La3SnN (space group Pm-3m)
functional: DFT (r2SCAN)
ratio of the second-largest to the largest principal plasma energy: 1
integrated solar absorptance A_sol of an optically flat surface: 51 %
luminous transmittance in daylight (200 nm film): 0.00 %
−Re(ε)/Im(ε) at a wavelength of 555 nm: 0.00
reflectance R at λ = 555 nm: 44 %
polarization-dependent reflectance difference (555 nm): 0 points

orthorhombic Sc3Cu4Ge4 (space group Immm)
functional: DFT (r2SCAN)
ratio of the second-largest to the largest principal plasma energy: 0.82
integrated solar absorptance A_sol of an optically flat surface: 49 %
luminous transmittance in daylight (10 nm film): 21 %
−Re(ε)/Im(ε) at a wavelength of 633 nm: 0.00
reflectance R at λ = 633 nm: 51 %
polarization-dependent reflectance difference (633 nm): 2 points

cubic Cu3V4O12 (space group Im-3)
functional: DFT (r2SCAN)
ratio of the second-largest to the largest principal plasma energy: 1
integrated solar absorptance A_sol of an optically flat surface: 64 %
luminous transmittance in daylight (10 nm film): 42 %
−Re(ε)/Im(ε) at a wavelength of 633 nm: 0.00
reflectance R at λ = 633 nm: 39 %
polarization-dependent reflectance difference (633 nm): 0 points

tetragonal SrIrSi3 (space group I4mm)
functional: DFT (r2SCAN)
ratio of the second-largest to the largest principal plasma energy: 0.85
integrated solar absorptance A_sol of an optically flat surface: 39 %
luminous transmittance in daylight (10 nm film): 32 %
−Re(ε)/Im(ε) at a wavelength of 633 nm: 0.67
reflectance R at λ = 633 nm: 63 %
polarization-dependent reflectance difference (633 nm): 29 points